When one impact of a neutral 25 eV Ar atom on hydroxylated monoclinic HfO2(-111), with 2.3 terminal OH and 2.3 bridging OH per nm², after adding 6.1 HF per nm² (incident along the normal, aimed at a point 0.1 Å from the highest Hf atom, on a line that passes 1.56 Å from H 0.9 Å above the top and 1.62 Å from H 0.8 Å above the top, slab at 0 K, depths below the host's highest atom, negative above it) is calculated with r²SCAN molecular dynamics (remark: the total energy wasn't well conserved; one trajectory, not a mean), the slab KE at t = 403.7 fs is 5.87 eV.